A neutral Te vacancy in Zn3S2Te (space group Imm2) (30-atom cell) was studied in evGW0@r²SCAN, where its calculated max. energy gap near EF equals 3.022 eV and its calculated electronic gap between occupied and empty levels equals 3.022 eV. C substituting for Sn (site 1 of 2) in Sn3Si5 (space group I-42m) (1 in 15) was studied in DFT-PBEsol, where its calculated max. energy gap near EF equals 0.409 eV and its calculated electronic gap between occupied and empty levels equals 0.409 eV.